Computed values

Calculations on tetragonal TiNbO4 (space group I-4m2) with TPSS yield a density of states within about 0.2 eV of the Fermi energy of 0.522 states/eV per atom, a DOS spin polarization near E_F of 73.61 % and a largest local magnetic moment (spin contribution) of 0.472 Bohr magnetons. With vdW-DF-C09, we obtain for rhombohedral SnZnTiTe4 (space group R3m) a density of states within about 0.2 eV of the Fermi energy of 0.397 states/eV per atom, a DOS spin polarization near E_F of 45.20 % and a largest local magnetic moment (spin contribution) of 0.214 Bohr magnetons. Calculations on B2NSb (space group P-3m1) with DFT (LDA) yield a density of states within about 0.2 eV of the Fermi energy of 0.296 states/eV per atom. With SCAN, we obtain for CaZn2Sb2 (space group P-3m1) a density of states within about 0.2 eV of the Fermi energy of 0.034 states/eV per atom. Calculations on Mg2Pb (space group Fm-3m) with revPBE+D3(BJ) yield a density of states within about 0.2 eV of the Fermi energy of 0.116 states/eV per atom. Calculations on cubic PdAl (space group Pm-3m) (constrained to the NiAl lattice) with DFT (PBEsol) yield a density of states within about 0.2 eV of the Fermi energy of 0.280 states/eV per atom and a mean Fermi speed of 10.93 10⁵ m/s. With rev-vdW-DF2, we obtain for Ge2SbGaTe5 (space group P3m1) (+0.5% biaxial strain in the (0001) plane) a density of states within about 0.2 eV of the Fermi energy of 0.291 states/eV per atom, an energy difference ΔE with respect to the unstrained lattice of 0.188 meV/atom and an average in-plane stress (tensile positive) of 0.361 GPa. Calculations on tetragonal HfAu2 (space group I4/mmm) with DFT (r2SCAN) yield a density of states within about 0.2 eV of the Fermi energy of 0.457 states/eV per atom and a mean Fermi speed of 3.130 10⁵ m/s. Calculations on trigonal B2NP (space group P-3m1) (under an applied pressure of 1 GPa) with GFN1-xTB (tight binding) yield a density of states within about 0.2 eV of the Fermi energy of 0.136 states/eV per atom. Calculations on hexagonal ordered Hf0.5Zr0.5 (space group P-6m2) (under an applied pressure of 4.5 GPa) with DFT (PBEsol) yield a density of states within about 0.2 eV of the Fermi energy of 0.891 states/eV per atom and a mean Fermi speed of 3.049 10⁵ m/s. Calculations on tetragonal ZrBrCl (space group P4/nmm) (constrained to the TiBrCl lattice) with optB86b-vdW yield a density of states within about 0.2 eV of the Fermi energy of 1.540 states/eV per atom. With DFT (PBEsol), we obtain for cubic LaIr2 (space group Fd-3m) (under uniaxial strain of -1.2% in the [110] direction) a density of states within about 0.2 eV of the Fermi energy of 0.539 states/eV per atom, an energy difference ΔE with respect to the unstrained lattice of 1.844 meV/atom and a uniaxial stress (+ tensile, − compressive) of -2.507 GPa.